{"compound": "KNaSbH", "space_group": "P3m1", "method": "MACE-MPA-0 (machine-learned potential)", "ΔEf [eV/atom]": -0.29}
{"compound": "Sn7C", "space_group": "Pm", "method": "HSE06 hybrid DFT", "ΔEf [eV/atom]": 0.44}